Compound, Symmetry, System, Functional, Remark, Result
monoclinic yttrium sesquioxide(001) slab, -, 14.0-Å-thick slab, HISS, -, ionization energy 3.58 eV
AgAuCuSn(11-20) slab, P3m1, 8.4-Å-thick slab, PET-OMat-S (machine-learned potential), -, surface energy 0.68 J/m²
NbW4S10, Cm, "neutral S vacancy (site 3 of 10), 30-atom cell, from the pure elements", rev-vdW-DF2, doubtful: it includes the strain energy of another functional's geometry, formation energy 3.44 eV
RuNi2Cu2, R-3m, -, WC, -, density of states within about 0.2 eV of the Fermi level 0.898 states/eV per atom
Ga7AlP8, Pm, "neutral vacancy on the P sublattice (site 3 of 6), 32-atom supercell, elemental reference states", hybrid DFT (HSE06), doubtful: it includes the strain energy of another functional's geometry, formation energy 4.04 eV
La2AgSn2, -, "thin (100)-oriented layer, ~8 Å thick, indexed on the ordered crystal's axes", DFT-PBEsol, -, density of states within about 0.2 eV of the Fermi level 0.793 states/eV per atom
Ac2S2Te, P-3m1, -, PET-OMat-S (machine-learned potential), -, formation energy -2.05 eV per atom
CeAgSi2(001) slab, Cmcm, 4.1-Å-thick slab, BEEF-vdW, doubtful: it includes the strain energy of another functional's geometry, surface energy 1.23 J/m²
ScCoH3, Cmcm, "neutral vacancy on the Sc sublattice, 40-atom supercell, elemental reference states", MACE-MPA-0 (machine-learned potential), -, formation energy 4.28 eV
MgRuAs, P-62m, -, hybrid DFT (HSE06), -, density of states within about 0.2 eV of the Fermi level 0.242 states/eV per atom
LaRuCo2(11-20) slab, R3m, 8.3-Å-thick slab, DFT (r2SCAN), -, mean distance to the nearest neighbour 2.462 Å; distance between the film's outermost nuclei 6.605 Å; shortest distance between two atoms 2.364 Å
CaScZnGa, F-43m, -, DFT-PBEsol, -, formation energy -0.38 eV per atom
Ge3Si3N8, P3, -, r2SCANh, -, calculated widest gap near the Fermi level 4.778 eV; calculated gap between filled and empty levels 4.778 eV
MgSnZn2O4, Cm, "neutral Zn-on-Sn antisite, 32-atom cell, from the pure elements", PET-OMat-S+D3(BJ) (machine-learned potential), -, formation energy -1.03 eV
Ga3AlP3Sb, Pmm2, "neutral P self-interstitial, cell size N_atoms = 32", DFT (r2SCAN), -, largest shift of a host atom 0.693 Å
InAlP2, Pmm2, "neutral vacancy on the P sublattice (site 3 of 6), 24-atom supercell, elemental reference states", MACE-MPA-0 (machine-learned potential), -, formation energy 2.69 eV
Y2TeS, R3m, -, MACE-MPA-0 (machine-learned potential), without LO-TO splitting, highest zone-center phonon 264 cm⁻¹
La2GaSi5, Amm2, -, PET-MAD-S 1.6 (machine-learned potential), -, formation energy -0.44 eV per atom
Zr2PtSi2Ge, -, "(100) film, about 8 Å thick (on the ordered crystal's own axes), with Ta for the outermost Ge", DFT (r2SCAN), -, work function 4.14 eV
TaPt(110) slab, P4/nmm, 9.4-Å-thick slab, DFT-PBEsol, -, surface energy 2.26 J/m²
Fe3Al2, Fdd2, -, DFT (r2SCAN), -, density of states within about 0.2 eV of the Fermi level 0.523 states/eV per atom; spin polarisation near the Fermi level -51.79 %; largest spin moment on one atom 2.486 μB
MgZr3Ti2, P4/mmm, -, SevenNet-l3i5 (machine-learned potential), without LO-TO splitting, highest zone-center phonon 236 cm⁻¹
TiFe4In, F-43m, "W substituting for Ti, 1 in 4", DFT-PBEsol, doubtful, density of states within about 0.4 eV of the Fermi level 0.826 states/eV per atom; spin polarisation near the Fermi level -2.38 %; net spin moment of the cell 25 μB; largest spin moment on one atom 1.807 μB
TaNbV2O10, P1, "neutral vacancy on the O sublattice (site 8 of 10), cell size N_atoms = 28", hybrid DFT (HSE06), -, calculated widest gap near the Fermi level 2.292 eV; calculated gap between filled and empty levels 2.292 eV; net spin moment of the cell 2 μB; largest spin moment on one atom 0.798 μB